Computed values

Crystal & Symmetry & System & Theory & Remark & Result \\
\hline
Si & - & Zn$_\text{Si}$–Fe$_\text{i}$ complex, charge 0, spin 2, about Cs symmetry, nucleus: Si with 4 Si at 2.34 to 2.41 Å and 1 Fe at 2.48 Å, 2.48 Å from the atom with the most spin, mean of 2 alike & PBEsol on HSE06 geometries & - & atomic spin population (Voronoi partitioning) 0.073 electrons \\
the reaction CH2OH* → CHOH* + H* on Mo/N-terminated β-Mo2N(001) & - & - & r2SCAN+rVV10//rev-vdW-DF2 & the same calculation in rev-vdW-DF2 missed its lab check; the program warned about an electronic state & intrinsic activation energy of the surface step, from the adsorbed reactant 0.75 eV \\
polar orthorhombic HfO$_2$ (space group 29) with cation-site Bi at 6.25% and compensating O vacancies on 1.56% of the O sublattice & - & cell relaxed to zero stress, single Hf$_{30}$Bi$_2$O$_{63}$ SQS, all units switched together via the tetragonal structure & DFT (r2SCAN) & not checked against measurements; the tetragonal structure is distorted & polarization switching barrier 84.8 meV per formula unit; E$_{reversed}$ − E$_{initial}$ (dopants fixed in place) 46.9 meV per formula unit; P$_s$ along c (ΔP/2) 46.3 μC/cm² \\
a free-standing (01-12) film of 8 cation layers cut from α (corundum, R-3c) Al2O3 & - & indexed on a 4.8 × 4.8 × 13.0 Å cell, with 2 H2O taken up on each face per 24 Å² cell & r2SCAN+rVV10 & not checked against measurements & effective co-ordination number of cation layer 1, counting inwards from each face and averaging the two 5.8; effective co-ordination number of cation layer 2, counting inwards from each face and averaging the two 5.8; effective co-ordination number of cation layer 3, counting inwards from each face and averaging the two 5.8; effective co-ordination number of cation layer 4, counting inwards from each face and averaging the two 5.8 \\
PF on Pt(111) & - & - & r2SCAN+rVV10//rev-vdW-DF2 & the same calculation in rev-vdW-DF2 missed its lab check & formation energy relative to HF(g), PH$_3$(g) and H$_2$(g) -3.18 eV \\
amorphous indium gallium oxide with an atomic In:Ga ratio of 1:1 & - & O atom (bonded to 3 In and 1 Ga; to 2 In and 1 Ga without the defect; 3.04 Å from the defect) at an O vacancy holding one H (charge +1; as H on metal; the missing O was bonded to 4 In; nearest metals In at 2.2 Å, In at 2.3 Å, In at 2.4 Å, In at 2.5 Å and In at 3.7 Å) & DFT (r2SCAN) & such values missed their lab check; a learned potential made the glass & C_Q(¹⁷O) -3.04 MHz; EFG asymmetry parameter η 0.20 \\
reaction Co(CO)3(NO)* → Co(CO)3* + NO* on Co/Si-terminated CoSi(100) precovered with 6.8 Cl per nm² & - & supercell area of 1.17 nm² & rev-vdW-DF2 & the surface itself rearranges; the layer rearranges into a higher form than its reference, and a lower one may exist & Co-N bond length in the transition state (breaking bond) 3.46 Å; transition-state imaginary-mode wavenumber with immobile slab atoms, sign dropped 86 cm-1; q$_{ads}$(TS), net Bader charge -1.92 e; ZPE(TS) − ZPE(reactant state) -0.03 eV \\
gas-phase dissociative electron attachment e⁻ + BiPh2 → BiPh + Ph⁻ & - & - & PBE0-D3(BJ)//ωB97X-D3(BJ) & not checked against measurements & thermodynamic energy threshold E$_{thr}$ at 0 K 1.29 eV \\
amorphous SiOC (9 at.% C, no H, modeled as Si$_{42}$C$_{10}$O$_{64}$) & - & reaction Si-C + H2 → Si-H + H-C of one molecule with one Si-C bond, lowest value found among bonds of this type & r2SCAN on r2SCAN+rVV10 geometries & barely checked against measurements; the glass is a bond-switching model; probably about 0.2 eV too low, to judge by coupled cluster on molecules & transition-state energy relative to the gas-phase molecule and pristine glass 1.55 eV \\
H-Ge(111) surface with each top Ge atom singly terminated & - & etch step (*Ge)3GeH + HF(g) + H2O(g) → (*Ge)2GeHF + *GeH + H2O(g) (HF breaking the Ge-Ge back bond, with H2O as the proton's relay), cell area 1.25 nm² & transition-state theory on rev-vdW-DF2//r2SCAN+rVV10 & r2SCAN+rVV10 missed its lab check on barriers & log10 of the elementary-step rate constant in s⁻¹ from the adsorbed state at T = 25 °C -21.8; log10 of the elementary-step rate constant in s⁻¹ from the adsorbed state at T = 250 °C -7.6; log10 of the elementary-step rate constant in s⁻¹ from the adsorbed state at T = 600 °C -0.1 \\
bare rhenium (0001) facet & - & etch step HBr(g) → Br (on 3 Re) + H (on 3 Re) (HBr breaking its H-Br bond), 1.05 nm² supercell & r2SCAN+rVV10 & not checked against measurements; no saddle was found & activation energy from the initial state 0.00 eV \\
3C-SiC & No. 216 & N$_\text{i}$ defect, 3C, q = +2, S = 1/2, approx. C2v & hybrid DFT (HSE06) & - & total net spin on carbon atoms 0.34 electrons; total net spin on nitrogen atoms 0.50 electrons; total net spin on silicon atoms 0.17 electrons \\